DFT results

Formula & Space group & System & Theory & Remark & Result \\
\hline
(112̄0)-oriented KLaSSe surface & R3m & film 8.6 angstroms in thickness & HSE06 hybrid DFT & - & theoretical minimum direct energy gap 3.239 eV \\
Al₂In₅P₇ & P1 & - & TASK & - & theoretical max. energy gap near E_F 2.452 eV; theoretical energy of the lowest unoccupied state relative to the highest occupied state 2.452 eV \\
(010)-oriented Cu₄Pt₇ surface & P1̄ & film 4.6 angstroms in thickness & r2SCAN+SOC & - & electronic density of states near the Fermi level (within about 0.2 eV) 1.173 states/eV per atom \\
PtS₂Te₃Y₆ & C2/m & Br_{Te} (site 1 of 2), 1 in every 12 substituted & mBEEF & doubtful: it includes the strain energy of another functional's geometry & substitution energy E_sub 0.38 eV \\